With r²SCAN, we obtain for B2BeCo5Ti2 (space group P4/mbm) a shear modulus of 140 GPa and a Young's modulus of 346 GPa.
Calculations on AgPS (space group Pnma) with r²SCAN yield a shear modulus of 19 GPa and a Young's modulus of 51 GPa.
With r²SCAN, we obtain for Ir5Sc3Si2 (space group P4/mbm) a shear modulus of 110 GPa and a Young's modulus of 280 GPa.
With r2SCAN+U, we obtain for Gd2Ru2O7 (space group Fd-3m) a shear modulus of 95 GPa and a Young's modulus of 248 GPa.
Calculations on As24Ga31Sb8W (space group R3m) with r2SCAN+rVV10 yield a shear modulus of 39 GPa and a Young's modulus of 98 GPa.
With r²SCAN, we obtain for C2ZnZr4 (space group Cmcm) a shear modulus of 95 GPa and a Young's modulus of 237 GPa.
Calculations on Er2InPd3 (space group P-3m1) with r²SCAN yield a shear modulus of 29 GPa and a Young's modulus of 79 GPa.
Calculations on N2NbSc (space group P6_3/mmc) with r²SCAN yield a shear modulus of 203 GPa and a Young's modulus of 491 GPa.
With r2SCAN+U, we obtain for Al15Cu8O32Rh (space group C2/m) a shear modulus of 94 GPa and a Young's modulus of 244 GPa.
With r²SCAN, we obtain for AsCTi2 (space group P6_3/mmc) a shear modulus of 79 GPa and a Young's modulus of 208 GPa.
Calculations on FeO6Sr2U (space group P2_1/c) with r2SCAN+U yield a shear modulus of 46 GPa and a Young's modulus of 123 GPa.
Calculations on O4SmTa (space group P2/c) with r²SCAN yield a shear modulus of 75 GPa and a Young's modulus of 196 GPa.
With r2SCAN+rVV10, we obtain for BrCdHgSb (space group Pmma) a shear modulus of 8 GPa and a Young's modulus of 21 GPa.
With r²SCAN, we obtain for V5SiB2 (space group I4/mcm) a shear modulus of 187 GPa and a Young's modulus of 445 GPa.
With r²SCAN, we obtain for D022 Pd3Ta (space group I4/mmm) a shear modulus of 93 GPa and a Young's modulus of 245 GPa.
With r²SCAN, we obtain for CaHf4N6 (space group Cmcm) a shear modulus of 117 GPa and a Young's modulus of 292 GPa.
Calculations on CaZrSi2O7 (space group C2) with r²SCAN yield a shear modulus of 66 GPa and a Young's modulus of 172 GPa.
With LDA, we obtain for Mg2Ag5Al (space group Pbam) a shear modulus of 33 GPa and a Young's modulus of 90 GPa.
Calculations on NiPt3O6 (space group Cmmm) with r2SCAN+U yield a shear modulus of 75 GPa and a Young's modulus of 202 GPa.
Calculations on DyNiRh (space group Imma) with r²SCAN yield a shear modulus of 52 GPa and a Young's modulus of 140 GPa.
Calculations on Ta2TiW8 (space group C2/m) with r²SCAN yield a shear modulus of 109 GPa and a Young's modulus of 290 GPa.
With r²SCAN, we obtain for CaCuIn3 (space group Pnma) a shear modulus of 32 GPa and a Young's modulus of 81 GPa.
With r²SCAN, we obtain for C5MgSc8 (space group C2/m) a shear modulus of 52 GPa and a Young's modulus of 132 GPa.
With r²SCAN, we obtain for Ca2Ir3O8 (space group C2/m) a shear modulus of 44 GPa and a Young's modulus of 119 GPa.